crystal  space group  case  method  remark  formation energy [eV]
Cd$_{3}$ZnTe$_{4}$  Pm  neutral Cd vacancy defect (v$_{\mathrm{Cd}}$) (site 1 of 3), 32-atom cell, chemical potentials of the pure elements  DFT (r2SCAN)  -  2.81
W2VReS8  Imm2  neutral H interstitial, 24-atom cell, from the pure elements  hybrid DFT (HSE06)  doubtful: it includes the strain energy of another functional's geometry  1.38
Mo$_{2}$STe$_{3}$  P3m1  neutral Te vacancy defect (v$_{\mathrm{Te}}$) (site 2 of 3), 24-atom cell, chemical potentials of the pure elements  rev-vdW-DF2  -  2.47
HfTi$_{5}$Nb$_{2}$N$_{8}$  I4/mmm  neutral Nb vacancy defect (v$_{\mathrm{Nb}}$), 32-atom cell, chemical potentials of the pure elements  DFT (r2SCAN)  doubtful  1.52
HfSn$_{2}$GeO$_{8}$  Immm  neutral O vacancy defect (v$_{\mathrm{O}}$) (next to 1 Ge, 1 Hf and 1 Sn), 24-atom cell, chemical potentials of the pure elements  DFT (r2SCAN)  -  4.54
B$_{6}$P$_{5}$Sb  Cm  neutral Sb-on-P antisite defect (Sb$_{\mathrm{P}}$) (site 4 of 5), 48-atom cell, chemical potentials of the pure elements  DFT (r2SCAN)  -  2.30
TaWMo$_{2}$N$_{4}$  P-3m1  neutral interstitial H (H$_{\mathrm{i}}$), 32-atom cell, chemical potentials of the pure elements  DFT (LDA)  doubtful: it includes the strain energy of another functional's geometry  1.16
MgCoCrS4  Imma  neutral S vacancy (next to 2 Co, 1 Cr and 1 Mg), 28-atom cell, from the pure elements  DFT (PBEsol)  -  2.69
Ta$_{3}$MoAsP$_{3}$  Amm2  neutral As self-interstitial (As$_{\mathrm{i}}$), 24-atom cell, chemical potentials of the pure elements  SevenNet-l3i5 (machine-learned potential)  -  5.55
Rh$_{2}$PdZn$_{3}$  P4/mmm  neutral Zn vacancy defect (v$_{\mathrm{Zn}}$) (8-fold site), 24-atom cell, chemical potentials of the pure elements  DFT (r2SCAN)  -  3.00
RhPd$_{2}$In$_{4}$  I4/mmm  neutral Pd-on-In antisite defect (Pd$_{\mathrm{In}}$), 28-atom cell, chemical potentials of the pure elements  PET-OMAD-S (machine-learned potential)  -  0.07
Mg2WRh3  P4/mmm  neutral Mg vacancy, 24-atom cell, from the pure elements  hybrid DFT (HSE06)  doubtful: it includes the strain energy of another functional's geometry  3.12
Al$_{6}$BAs$_{7}$  R3m  neutral As vacancy defect (v$_{\mathrm{As}}$) (site 4 of 7), 56-atom cell, chemical potentials of the pure elements  DFT (PBEsol)  -  3.57
Ga$_{7}$AlN$_{6}$P$_{2}$  Cm  neutral Al-on-Ga antisite defect (Al$_{\mathrm{Ga}}$) (site 6 of 7), 32-atom cell, chemical potentials of the pure elements  DFT (r2SCAN)  -  -1.19
AuCu6In  P-6m2  neutral Cu vacancy (site 2 of 2), 24-atom cell, from the pure elements  PET-MAD-S 1.6 (machine-learned potential)  -  0.65
Sc$_{2}$SbS  R3m  neutral Sc vacancy defect (v$_{\mathrm{Sc}}$) (site 2 of 2), 28-atom cell, chemical potentials of the pure elements  LAK  doubtful: it includes the strain energy of another functional's geometry  1.74
Co2NiCuAl4  P4/mmm  neutral Ni vacancy, 32-atom cell, from the pure elements  DFT (PBEsol)  -  0.99
Bi$_{3}$Sb$_{3}$Se$_{2}$Te$_{7}$  P1  neutral Bi self-interstitial (Bi$_{\mathrm{i}}$), 30-atom cell, chemical potentials of the pure elements  PET-MAD-S 1.6+D3(BJ) (machine-learned potential)  -  1.29
BaRuSbO$_{6}$  P312  neutral O vacancy defect (v$_{\mathrm{O}}$), 27-atom cell, chemical potentials of the pure elements  MACE-MPA-0 (machine-learned potential)  -  2.87
WSeS  P-6m2  neutral W-on-S antisite defect (W$_{\mathrm{S}}$), 24-atom cell, chemical potentials of the pure elements  rev-vdW-DF2  -  6.42
Si2GeSn  Ama2  neutral Si vacancy (next to 1 Ge and 3 Si), 32-atom cell, from the pure elements  rev-vdW-DF2  doubtful: it includes the strain energy of another functional's geometry  -0.99
Y$_{8}$GaAl$_{2}$  P-1  neutral Ga-on-Al antisite defect (Ga$_{\mathrm{Al}}$), 33-atom cell, chemical potentials of the pure elements  DFT (r2SCAN)  -  -0.47
MgZn$_{4}$Se$_{5}$  I-4  neutral Se self-interstitial (Se$_{\mathrm{i}}$), 30-atom cell, chemical potentials of the pure elements  hybrid DFT (HSE06)  -  1.93
Y2Zr2N3  P-1  neutral N vacancy (next to 3 Y and 3 Zr), 35-atom cell, from the pure elements  PET-MAD-S 1.6 (machine-learned potential)  -  4.31